DFT results

| Compound | Case | Theory | Remark | Substrate work function before coating [eV] |
|---|---|---|---|---|
| pristine (111) facet of Al | ordered monolayer of the thiol C12H23F3S (R-SH → RS* + ½ H2, R = 12,12,12-trifluorododecyl), molecular coverage 4.84 nm⁻², 1 per periodic cell | rev-vdW-DF2 | not checked against measurements | 4.32 |